Calculated properties

At the r²SCAN+D3(BJ) level, Ba2IO6Tl [R-3] shows a hole effective mass (harmonic mean over directions) of 1.074 m_e. At the GGA-PBEsol level, K4H4Te3S [P1] shows a ΔEf of -0.6 eV atom⁻¹. At the r²SCAN+D3(BJ) level, ordered Al0.5In0.5SiS3 [Cm] ([100] axis strained uniaxially by -1.2%) shows a longest In bond length in the first coordination shell of 2.836 Å and an average strain perpendicular to the loading direction of 0.401 %. At the vdW-DF-cx level, Au2CuNb3Zn6 [Cmmm] ([010] axis strained uniaxially by -3.6%) shows a calculated Eg of 0.0 eV. According to WC, Ba3As2 [P-3m1] has a ΔEf of -1.2 eV atom⁻¹. At the PET-OMAD-S (machine-learned potential) level, Mn2TaTi4V3 [Amm2] shows a V/N of 14 Å³ per atom. At the PET-OMAD-S (machine-learned potential) level, NbZr2CN2 [I4mm] shows a Voigt–Reuss–Hill shear modulus of 146.1 GPa, a Hill-averaged Young's modulus of 366.2 GPa, an elastic modulus C11 of 429.6 GPa, an elastic modulus C12 of 212.8 GPa, an elastic modulus C13 of 106.6 GPa and an elastic modulus C33 of 512.7 GPa. According to rVV10, ClF3Pt2Se2 [P1] has an incompressibility of 27 GPa. At the r²SCAN+SOC level, ordered Mg0.25Cd0.75S0.5Se0.5 [R-3m] shows a V/N of 21 Å³ per atom. According to r²SCAN, CuIn2Ti2Zr [I4/mmm] (remark: without LO-TO splitting) has a highest optical phonon frequency at Γ of 252 cm⁻¹. According to r²SCAN+D3(BJ), Ag2MgS4Si [I-42m] has a hole effective mass (harmonic mean over directions) of 1.148 m_e. According to GGA-PBEsol, Bi4O4Se3 [Amm2] (biaxially strained by -2.4% in the (010) plane) has a lowest optical-branch frequency at the BZ center (negative for an imaginary mode) of 33.18 cm⁻¹. At the GW (G₀W₀@HSE06) level, Cs2KBr3 [P-3m1] shows a calculated Eg of 7.1 eV. At the GGA-PBEsol level, Rb2K2Au4Se3S [Imm2] shows a ΔEf of -0.7 eV atom⁻¹. According to MACE-MPA-0 (machine-learned potential), Cd2InKSe2Te2 [Fmm2] has a V/N of 36 Å³ per atom. According to MS1, RuTi2Zn [P4/mmm] has a calculated Eg of 0.0 eV. At the PET-OMAD-S (machine-learned potential) level, Cd4S3Se2Sn [Imm2] shows a Voigt–Reuss–Hill shear modulus of 30.15 GPa, a Hill-averaged Young's modulus of 79.02 GPa, a VRH Poisson's ratio of 0.310, a longitudinal wave velocity of the polycrystalline aggregate of 4.148 km/s, a transverse sound velocity vt of the polycrystalline aggregate of 2.175 km/s and a ΘD (elastic) of 260.8 K. According to r²SCAN, In4Al2P3Sb3 [P3m1] (+1.6% uniaxial strain along [11-20], other dimensions held) has a calculated Eg of 0.0 eV. At the GGA-PBEsol level, Ba2CdF2Te2 [P-4m2] shows a lowest optical-branch frequency at the BZ center (negative for an imaginary mode) of 50.14 cm⁻¹, an average electronic part of the relative permittivity of 5.706 and a directionally averaged long-wavelength refractive index of 2.389. At the PET-OMat-S (machine-learned potential) level, InS4Sb [I-4] shows a lowest optical-branch frequency at the BZ center (negative for an imaginary mode) of 54.82 cm⁻¹. At the HSE level, AlH5K2 [P4/mmm] shows a calculated direct band gap of 3.703 eV, a hole effective mass (harmonic mean over directions) of 0.930 m_e, a Voigt–Reuss–Hill shear modulus of 15.06 GPa, a Hill-averaged Young's modulus of 36.47 GPa, an elastic modulus C11 of 43.58 GPa and an elastic modulus C12 of 1.56 GPa. At the DFT-LDA level, B5P3Sb2 [R3m] (+3% biaxial strain in the (0001) plane) shows an E_strain of 25.20 meV/atom and a mean in-plane stress σ∥ (positive = tensile) of 9.264 GPa. At the HSE level, Mo3Nb2PtTa2 [Pmmm] shows a density of states N(E) averaged over approximately EF ± 0.4 eV of 0.469 states/eV per atom, a frequency of the highest optical mode at Γ in the computed cell of 258.7 cm⁻¹ and a mixing enthalpy with respect to Pmmm Nb4Mo3Pt and Pmmm Ta4Mo3Pt of 0.801 meV/atom. According to SevenNet-l3i5 (machine-learned potential), CdCu2GeS2Te2 [Fmm2] has an incompressibility of 57 GPa. According to HSE03, AgAuZr2 [Cmmm] has a lowest optical-branch frequency at the BZ center (negative for an imaginary mode) of 77.75 cm⁻¹. According to r²SCAN+rVV10, orthorhombic indium orthovanadate (remark: doubtful: it includes the strain energy of another functional's geometry) has a ΔEf of -2.3 eV atom⁻¹. At the r²SCAN level, Au9InSb2 [P-3m1] shows a V/N of 19 Å³ per atom. According to GGA-PBEsol, C6Si5Ti [P3m1] has a ΘD (elastic) of 847.5 K. According to r²SCAN, AgAu5Ga [P4/mmm] has a lattice parameter a of 4.157 Å, a c-axis length of 7.294 Å, a D_calc of 15.31 g/cm³ and a mean nearest-neighbor separation of 2.703 Å. At the optB88-vdW level, Ge3MoSiTi [C2] (-2.25% biaxial (010) strain at constant perpendicular cell length) shows a density of states N(E) averaged over approximately EF ± 0.2 eV of 0.399 states/eV per atom, an E_strain of 18.62 meV/atom and a mean in-plane stress σ∥ (positive = tensile) of -9.078 GPa. According to PET-OMat-S (machine-learned potential), cubic spinel cadmium indium oxide (+1% axial strain along [001] at fixed cross-section) (remark: without LO-TO splitting) has a highest optical phonon frequency at Γ of 554 cm⁻¹. According to DD-RSH-CAM, zinc metatitanate [Cmc2_1] ([010] axis strained uniaxially by +1.5%) has a calculated Eg of 5.2 eV. In the lab, unstrained ZnTiO3 (R-3) shows a band gap of 3.1 eV.